Calculated properties

| Compound | Symmetry | Method | Isochoric specific heat at 298 K [J/(g K)] |
|---|---|---|---|
| Cs<sub>2</sub>KCoF<sub>6</sub> | Immm | r2SCAN+U | 0.472 |
| CaMnSnO<sub>4</sub> | Imma | r2SCAN+U | 0.503 |